| crystal | case | method | remark | 0 K thermochemical threshold energy [eV] |
|---|---|---|---|---|
| gas-phase ion-pair dissociation e⁻ + HfF2Cl2 → HfFCl2⁺ + F⁻ + e⁻ | - | B2GP-PLYP-D3(BJ)//ωB97X-D3(BJ) | not checked against measurements | 11.38 |
| SiCl + O⁻ channel of DEA to gaseous SiOCl | - | r2SCAN-D4//ωB97X-D3(BJ) | not checked against measurements | 4.33 |
| gas-phase ion-pair formation e⁻ + Mo(EtCp)2H2 → Mo(EtCp)2H⁺ + H⁻ + e⁻ | - | ωB97M-V//ωB97X-D3(BJ) | not checked against measurements; a ground state's spin is unsure | 7.81 |
| dissociative electron attachment to gas-phase GaBr2I yielding GaBr2⁻ + I | - | PBE0-D3(BJ)//ωB97X-D3(BJ) | not checked against measurements | -0.20 |
| ScCl2(NH3) + Cl⁻ channel of DEA to gaseous ScCl3(NH3) | - | ωB97M-V//ωB97X-D3(BJ) | not checked against measurements | 1.65 |
| gas-phase dissociative ionization e⁻ + SiMe2(NHSiMe3) → SiMe2⁺ + NHSiMe3 + 2 e⁻ | - | CCSD(T)//ωB97X-D3(BJ) | not checked against measurements | 11.57 |
| ZrCl2 + I⁻ channel of DEA to gaseous ZrCl2I | - | B2GP-PLYP-D3(BJ)//ωB97X-D3(BJ) | not checked against measurements | 0.99 |
| TaI2 + I⁻ channel of DEA to gaseous TaI3 | - | CCSD(T)//ωB97X-D3(BJ) | not checked against measurements; a ground state's spin is unsure | 0.34 |
| the gas-phase ion-pair formation e⁻ + MgCl(NEt2) → MgCl⁻ + NEt2⁺ (rearranged) + e⁻ | - | B2GP-PLYP-D3(BJ)//ωB97X-D3(BJ) | not checked against measurements | 6.60 |
| gas-phase dissociative ionization e⁻ + Ta(NtBu)(NH2)2 → Ta(NtBu)(NH2) + NH2⁺ + 2 e⁻ | - | r2SCAN-D4//ωB97X-D3(BJ) | not checked against measurements | 15.63 |
| gas-phase ion-pair formation e⁻ + Mo(allyl)(CO) → Mo(CO)⁺ + allyl⁻ + e⁻ | - | PBE0-D3(BJ)//ωB97X-D3(BJ) | not checked against measurements; a ground state's spin is unsure | 8.93 |
| the gas-phase dissociative electron attachment e⁻ + WCl3(OH) → WCl2(OH)⁻ + Cl | - | ωB97M-V//ωB97X-D3(BJ) | not checked against measurements; a ground state's spin is unsure | 2.51 |
| gas-phase dissociative ionization e⁻ + ZrF4(py) → ZrF4⁺ + pyridine + 2 e⁻ | py: pyridine | PBE0-D3(BJ)//ωB97X-D3(BJ) | not checked against measurements | 14.66 |
| gas-phase dissociative electron attachment e⁻ + PCl2(OiPr) → PCl2⁻ + OiPr | - | B2GP-PLYP-D3(BJ)//ωB97X-D3(BJ) | not checked against measurements | 2.31 |
| gas-phase dissociative ionization e⁻ + Re(O)Me → ReMe⁺ + O + 2 e⁻ | - | PBE0-D3(BJ)//ωB97X-D3(BJ) | not checked against measurements; includes a large, rough spin-orbit shift | 13.33 |
| gas-phase electron-impact dissociative ionization e + SiF2Cl → SiF2⁺ + Cl + 2e | - | ωB97M-V//ωB97X-D3(BJ) | not checked against measurements | 13.26 |
| gas-phase dissociative electron attachment e⁻ + nPrSH → CH3CH2CH2S + H⁻ | parent molecule: 1-propanethiol | CCSD(T)//ωB97X-D3(BJ) | not checked against measurements | 2.95 |
| the gas-phase dissociative ionization e⁻ + InO(OH) → InO⁺ (as loosely held pieces) + OH + 2 e⁻ | - | ωB97M-V//ωB97X-D3(BJ) | not checked against measurements | 11.78 |
| gas-phase EI fragmentation of Ca(allyl) giving [allyl]⁺ + Ca + 2e⁻ | - | r2SCAN-D4//ωB97X-D3(BJ) | not checked against measurements | 10.12 |
| polar dissociation of an isolated Pd(CO)3 molecule to Pd(CO)2⁻ and CO⁺ by electron impact | - | B2GP-PLYP-D3(BJ)//ωB97X-D3(BJ) | not checked against measurements | 14.33 |
| the gas-phase dissociative ionization e⁻ + MoSCl3 → MoSCl2⁺ + Cl + 2 e⁻ | - | r2SCAN-D4//ωB97X-D3(BJ) | not checked against measurements | 12.15 |
| the gas-phase dissociative ionization e⁻ + hfac → CF3C(O)CHCO + CF3⁺ + 2 e⁻ | parent molecule: the neutral radical of the hexafluoroacetylacetonato ligand | B2GP-PLYP-D3(BJ)//ωB97X-D3(BJ) | not checked against measurements | 9.79 |
| gas-phase dissociative ionization e⁻ + SiMe3(OtBu) → SiMe2(OtBu)⁺ + CH3 + 2 e⁻ | - | ωB97M-V//ωB97X-D3(BJ) | not checked against measurements | 9.64 |
| fragmentation of gaseous GeF(OH) into GeF and OH⁻ upon electron capture | - | r2SCAN-D4//ωB97X-D3(BJ) | not checked against measurements | 2.94 |
| ZrF3 + F⁻ channel of DEA to gaseous ZrF4 | - | PBE0-D3(BJ)//ωB97X-D3(BJ) | not checked against measurements | 3.35 |
| gas-phase electron-impact dissociative ionization e + TaF3(OH) → TaF2(OH)⁺ + F + 2e | - | r2SCAN-D4//ωB97X-D3(BJ) | not checked against measurements | 13.31 |
| dissociative electron attachment to gas-phase CoI producing Co⁻ and I | - | B2GP-PLYP-D3(BJ)//ωB97X-D3(BJ) | not checked against measurements; includes a large, rough spin-orbit shift | 1.97 |
| gas-phase dissociative ionization e⁻ + MoOCl(OMe) → MoO(OMe)⁺ + Cl + 2 e⁻ | - | r2SCAN-D4//ωB97X-D3(BJ) | not checked against measurements | 12.11 |
| gas-phase ion-pair formation e⁻ + RhCp(CO)(py) → RhCp(CO)⁻ + pyridine⁺ + e⁻ | py: pyridine | B2GP-PLYP-D3(BJ)//ωB97X-D3(BJ) | not checked against measurements | 9.14 |
| fragmentation of gaseous IrCl3(NH2) into IrCl3 and NH2⁻ upon electron capture | - | PBE0-D3(BJ)//ωB97X-D3(BJ) | not checked against measurements | 2.05 |
| gas-phase dissociative ionization e⁻ + PCl2(NEt2) → PCl2⁺ + NEt2 + 2 e⁻ | - | B2GP-PLYP-D3(BJ)//ωB97X-D3(BJ) | not checked against measurements | 11.69 |
| gas-phase dissociative ionization e⁻ + ZnCl(StBu) → Zn(StBu)⁺ + Cl + 2 e⁻ | - | ωB97M-V//ωB97X-D3(BJ) | not checked against measurements | 12.02 |